Calculated properties

Formula  Space group  Functional  Result
monoclinic InRuO₄  No. 14  r²SCAN  highest magnetic moment on any atom 1.43 μ_B; μ0M 0.00 T; energy by which FM order is favored over the best competing order -129 meV per magnetic atom
tetragonal W₃Si₄  No. 139  r²SCAN  compression modulus 248 GPa
tetragonal V₂SiO₆  No. 136  r²SCAN+U  highest magnetic moment on any atom 0.80 μ_B; μ0M 0.00 T; energy by which FM order is favored over the best competing order -32 meV per magnetic atom
cubic Li₂O  No. 225  r²SCAN  net magnetization 0.00 Bohr magnetons per atom
orthorhombic Re₄Tc₄OsGe  No. 38  r²SCAN  mean atomic volume 14.4 Å3/atom
monoclinic K₂Fe₂O₃  No. 14  r²SCAN+U  highest magnetic moment on any atom 3.22 μ_B; μ0M 0.00 T; energy by which FM order is favored over the best competing order -84 meV per magnetic atom
Li8Mn3Ge4O15  Cm  HSE06  mean atomic volume 11.3 Å3/atom
rhombohedral Ag₄P₃  No. 148  r²SCAN+rVV10  mean atomic volume 18.0 Å3/atom